Compound & Symmetry & System & Method & Remark & Formation energy [eV/atom] \\
\hline
Ru$_{2}$AgCu$_{5}$ & P4/mmm & - & DFT (PBEsol) & - & 0.29 \\
SrTlB$_{2}$O$_{6}$ & R-3 & - & HSE06 hybrid DFT & - & -1.93 \\
ordered Sr$_{1.75}$Ca$_{0.25}$As & C2/m & - & r2SCAN meta-GGA & - & -1.07 \\
MgAlGaO4 & Cmc21 & - & DFT-LDA & doubtful: it includes the strain energy of another functional's geometry & -2.83 \\
Ti4Si3Pd & P4/mmm & - & PET-MAD-S 1.6 (machine-learned potential) & - & -0.61 \\
BaRuIn$_{3}$ & Pm-3m & - & DFT (PBEsol) & - & -0.28 \\
CoNiCuSn$_{2}$ & P3m1 & - & HSE06 hybrid DFT & - & 0.03 \\
CsZnGaF$_{6}$ & P312 & - & DFT-LDA & - & -2.78 \\
NbPd & P4/nmm & - & DFT-LDA & - & -0.30 \\
Ru$_{2}$TbB$_{2}$ & I4/mmm & - & SevenNet-l3i5 (machine-learned potential) & - & -0.52 \\
Ag$_{2}$MgSnCl$_{6}$ & R3 & - & r2SCAN+SOC & - & -1.21 \\
Li$_{2}$LaInO$_{4}$ & I-42m & - & RPA@r2SCAN & - & -2.45 \\
CaInSeS & R3m & - & PET-MAD-S 1.6 (machine-learned potential) & - & -1.35 \\
BaSb2O6 & P-31m & - & WC & doubtful: it includes the strain energy of another functional's geometry & -1.96 \\
CaCdF$_{4}$ & P4/mmm & 1/1 superlattice & r2SCAN meta-GGA & - & -3.37 \\
MgScTa & P3m1 & - & DFT (PBEsol) & - & 0.18 \\
Tl$_{3}$Ga$_{3}$SSe$_{5}$ & Cm & - & rVV10 & - & -0.34 \\
ScIn2AlN4 & Pmm2 & - & r2SCAN meta-GGA & - & -0.74 \\
Y2CuO2 & I4/mmm & - & HSE06 hybrid DFT & - & -2.46 \\
LaNbAl$_{4}$ & F-43m & - & r2SCAN meta-GGA & - & -0.28 \\
Mg2LaAg & F-43m & - & DFT-LDA & - & -0.20 \\
Mo$_{4}$C$_{3}$ & I4/mmm & - & MS1 & doubtful: it includes the strain energy of another functional's geometry & 0.12 \\
iridium monoboride (IrB) & Pnma & - & MACE-MPA-0 (machine-learned potential) & - & -0.21 \\
cadmium orthosilicate (Cd$_{2}$SiO$_{4}$) & P-3m1 & - & r2SCAN meta-GGA & - & -1.98 \\